Calculated properties

Formula	Space group	System	Theory	Remark	Result
borosilicate glass with an atomic ratio B:Si = 4:15 (modeled as Si30B8O72)	-	one H2 molecule, lowest-energy site in one cell, centered 3.18 Å from the nearest atom of the pristine glass, shortest contact H–O 2.86 Å	PBE0-D3(BJ) on r2SCAN+rVV10 geometries	not checked against measurements; the glass is a bond-switching model	ΔE_sol (free gas → dissolved state, negative if exothermic) -0.16 eV
Ti5Si3	P63/mcm	interstitial Au	DFT (r2SCAN)	not checked against measurements; it pushes an atom of Si off its site	heat of solution of Au from bulk gold 1.35 eV
a-SiBCN (8 at.% H, Si28B24N54C8H10 supercell)	-	one CO molecule, lowest-energy site in one cell, centered 3.14 Å from the nearest atom of the pristine glass, shortest contact O–H 2.79 Å	r2SCAN on r2SCAN+rVV10 geometries	not checked against measurements; the glass is a bond-switching model; for the intact gas, which may also react with the glass	ΔE_sol (free gas → dissolved state, negative if exothermic) -0.17 eV
RuAl	Pm-3m	B trapped at a vacancy of Al, B next to 8 Ru and 6 Al, including the vacancy's formation, B taken from α-rhombohedral B, removed Al referred to the pure element	RPBE on rescaled r2SCAN geometries	not checked against measurements	solution energy without ZPE correction 2.05 eV
interstitial Ru in amorphous ZrO2	-	charge state +1, E_F at midgap, averaged over the lowest-energy site of each cell	DFT (r2SCAN)	not checked against measurements; a learned potential made the glass	heat of solution relative to bulk Ru 2.15 eV; incorporation energy relative to an isolated Ru atom -4.12 eV
NiAl	Pm-3m, no. 221	Ar_i defect, Ar(g) → Ar at the minimum-energy site, neighbors: 4 Ni, 2 Al	PBEsol on rescaled r2SCAN geometries	not checked against measurements; the small cell strains the interstitial, raising its energy	solution energy without ZPE correction 10.91 eV; ΔE_sol (with r2SCAN ZPE correction) 10.96 eV
methylated silica glass (SiCOH) with three Si atoms per methyl group (simulation cell Si30C10O55H30)	-	one HF molecule, lowest-energy site in one cell, centered 2.45 Å from the nearest atom of the pristine glass, shortest contact H–O 1.64 Å	r2SCAN on r2SCAN+rVV10 geometries	not checked against measurements; the glass is a bond-switching model	ΔE_sol (free gas → dissolved state, negative if exothermic) -0.39 eV
TiAl3	I4/mmm	Mn on Ti's site, rich limits set by the pure elements or spontaneous vacancies, ignoring other compounds	DFT (r2SCAN)	not checked against measurements	Mn impurity formation energy in the Ti-rich limit, referenced to bulk Mn 1.06 eV; Mn impurity formation energy in the Al-rich limit, referenced to bulk Mn -0.68 eV
organosilicate glass (SiCOH) with 25% of the bridging O atoms replaced by CH2 (Si32C16O48H32 supercell)	-	one HF molecule, lowest-energy site in one cell, centered 2.38 Å from the nearest atom of the pristine glass, shortest contact H–O 1.61 Å	r2SCAN+rVV10	not checked against measurements; the glass is a bond-switching model	ΔE_sol (free gas → dissolved state, negative if exothermic) -0.59 eV; zero-point energy correction to the solution energy 0.08 eV
Mo	Im-3m, no. 229	W_Mo defect	RPBE on r2SCAN geometries	not checked against measurements	heat of solution of W from bulk tungsten -0.01 eV
WSi2	I4/mmm, no. 139	Ta_i defect	optB86b-vdW on r2SCAN geometries	not checked against measurements; may not be converged with the cell's size; it pushes an atom of W off its site	heat of solution of Ta from bulk tantalum 7.58 eV
Ti3SiC2	P63/mmc	Ru on Ti's site, the lowest of the inequivalent sites	optB86b-vdW on r2SCAN geometries	not checked against measurements	defect formation energy of dissolved Ru, chemical potentials fixed by bulk Ru and bulk Ti 1.96 eV
amorphous Si44N62H26 (a model of SiN:H at 20 at.% H concentration)	-	one NH3 molecule, lowest-energy site in one cell, centered 0.93 Å from the nearest atom of the pristine glass, shortest contact N–H 1.89 Å	r2SCAN on r2SCAN+rVV10 geometries	not checked against measurements; the glass is a bond-switching model; for the intact gas, which may also react with the glass; counted from a lower form of the glass	ΔE_sol (free gas → dissolved state, negative if exothermic) -0.33 eV
interstitial Ni in amorphous Si3N4	-	charge state -1, E_F at midgap, averaged over the lowest-energy site of each cell	PBEsol on r2SCAN geometries	not checked against measurements; a learned potential made the glass; the guest binds to a flaw of the glass in some cells; charge or spin leaves the guest in some cells	heat of solution relative to bulk Ni 1.58 eV; incorporation energy relative to an isolated Ni atom -3.88 eV
ZrN	Fm-3m, no. 225	Ru_Zr defect	DFT (r2SCAN)	not checked against measurements	defect formation energy of dissolved Ru, chemical potentials fixed by bulk Ru and bulk Zr 4.79 eV
Si22C22O33H66 supercell representing low-k OSG (SiCOH) with one terminal methyl per Si	-	one Ar atom, lowest-energy site in one cell, centered 2.39 Å from the nearest atom of the pristine glass, shortest contact Ar–H 2.73 Å	r2SCAN+rVV10	not checked against measurements; the glass is a bond-switching model	ΔE_sol (free gas → dissolved state, negative if exothermic) -0.18 eV; zero-point energy correction to the solution energy 0.01 eV
Al3Sc	Pm-3m	Hf on Al's site	RPBE on r2SCAN geometries	not checked against measurements	defect formation energy of dissolved Hf, chemical potentials fixed by bulk Hf and bulk Al 1.09 eV
TaSi2	P6_222, no. 180	Ge_i defect	PBEsol on r2SCAN geometries	not checked against measurements; it pushes an atom of Si off its site	heat of solution of Ge from bulk germanium 4.57 eV
interstitial Zn in amorphous Al2SiO5	-	charge state +2, E_F at midgap, averaged over the lowest-energy site of each cell	DFT (r2SCAN)	not checked against measurements; a learned potential made the glass	heat of solution relative to bulk Zn 0.72 eV; incorporation energy relative to an isolated Zn atom -0.75 eV
glassy SiO2 of low density	-	one HCl molecule, lowest-energy site in one cell, centered 3.21 Å from the nearest atom of the pristine glass, shortest contact H–O 1.95 Å	r2SCAN on r2SCAN+rVV10 geometries	not checked against measurements; the glass is a bond-switching model	ΔE_sol (free gas → dissolved state, negative if exothermic) -0.19 eV
Mo2C	Pbcn	Ru on C's site	DFT (r2SCAN)	not checked against measurements	dissolution energy of Ru with bulk Ru and diamond as reference states 5.04 eV
MoN	Pnma	Ni on N's site, rich limits set by the pure elements or spontaneous vacancies, ignoring other compounds	RPBE on r2SCAN geometries	not checked against measurements; the perfect host can distort, which makes this less sure	Ni impurity formation energy in the Mo-rich limit, referenced to bulk Ni 2.81 eV; Ni impurity formation energy in the N-rich limit, referenced to bulk Ni 3.25 eV
Fe	Im-3m	C trapped at a vacancy, ferromagnetic, C next to 5 Fe, including the vacancy's formation, C taken from diamond	r2SCAN on rescaled RPBE geometries	not checked against measurements; this functional tends to overestimate metals' moments	solution energy without ZPE correction 2.29 eV
TiTaN2	I4_1/amd, no. 141	Cu_Ti defect, chemically ordered alloy	DFT (r2SCAN)	not checked against measurements	defect formation energy of dissolved Cu, chemical potentials fixed by bulk Cu and bulk Ti 3.69 eV